DFT results

[rev-vdW-DF2] beta-O: mean electron mass = 3.05 electron masses
[MACE-MPA-0 (machine-learned potential)] TiPt2Al (space group P4/mmm): volume = 14.9 Å³ per atom
[HSE] BaMgAg2As2O8 (space group P-3): theoretical smallest direct gap = 4.090 eV
[HSE] MgCdS2 (space group P3m1): density = 3.461 g/cm³, mean distance to the nearest neighbour = 2.479 Å, lattice constant a = 4.098 Å, lattice constant c = 6.626 Å, mean distance from the Cd site to its 4 nearest neighbours = 2.534 Å
[GGA-PBEsol] YRh2P2 (space group P4/nmm), +2% uniaxial strain along [001]: density of states within about 0.2 eV of the Fermi level = 0.463 states/eV per atom, energy relative to the unstrained cell = 2.740 meV/atom, uniaxial stress, positive in tension = 3.098 GPa
[HSE] SnS2 (space group Fd-3m), pressurized to 1 GPa: theoretical smallest direct gap = 2.271 eV, hole mass (harmonic mean over directions) = 0.786 m_e [expt.: SnS2 (CdI2 type, P-3m1) at ambient pressure: smallest direct gap 2.88 eV (single crystal, forbidden direct transitions, optical absorption)]
[r²SCAN+rVV10] HfTiS2Se2 (space group P-3m1): density of states within about 0.2 eV of the Fermi level = 0.214 states/eV per atom
[r²SCAN] Bi5As4Te (space group Immm): lattice constant a = 4.171 Å, lattice constant b = 6.070 Å, lattice constant c = 22.41 Å, density = 8.618 g/cm³, mean distance to the nearest neighbour = 2.937 Å